Calculated properties

crystal & system & functional & remark & result \\
\hline
Si(111):H with one H per top Si & etch step (*Si)SiCl3 + HF(g) + H2O(g) → *SiH + H2O(g) + SiCl3F(g) (HF breaking the last Si-Si back bond, with H2O as the proton's relay), A = 1.15 nm² per surface cell & ωB97M-V//r²SCAN+rVV10 with a CCSD(T) cluster correction & r2SCAN+rVV10 missed its lab check on barriers; a higher saddle may lie on the way; the saddle covers only a later part of the step & ΔE‡ relative to the adsorbed state 2.32 eV; TS energy relative to separated reactants 1.62 eV \\
hydroxylated α-cristobalite SiO$_2$(101) with 4.9 single silanols per nm² & reaction Hf-O-H* + ZnEt2 → Hf-O-ZnEt* + C2H6 (next cycle's ligand exchange; following O-H* + HfCl4 → O-HfCl3* + HCl and then O-HfCl3* + H2O → O-HfCl2(OH)* + HCl and then O-HfCl2(OH)* + H2O → O-HfCl(OH)2* + HCl and then O-HfCl(OH)2* + H2O → O-Hf(OH)3* + HCl; the grafted Hf is bonded to one O and one OH of the surface), lateral cell area of 1.63 nm² & HSE06-D3(BJ)//r²SCAN+rVV10 & r2SCAN+rVV10 missed its lab check on barriers & transition-state energy relative to the adsorbed state 0.90 eV; transition state energy with respect to the isolated reactants 0.13 eV; reverse barrier from the adsorbed products 1.69 eV; maximum uphill energy along the full pathway through desorption, from any state to any later one 0.90 eV \\
clean Si$_{0.5}$Ge$_{0.5}$(001)-(2×1) with a$_{in}$-plane = a_Si (ε = −2.0%) & reaction SiH4(g) → SiH3* + H* (dissociative adsorption) at the two atoms of one dimer (bare Ge and bare Ge), lateral cell area of 2.36 nm² & HSE06-D3(BJ)//r²SCAN+rVV10 & r2SCAN+rVV10 missed its lab check on barriers; one random arrangement of the alloy & transition-state energy relative to the adsorbed state 0.67 eV; transition state energy with respect to the isolated reactants 0.25 eV; E$_a$,rev 1.84 eV; overall energy barrier (largest rise from any state to a later one) 0.67 eV \\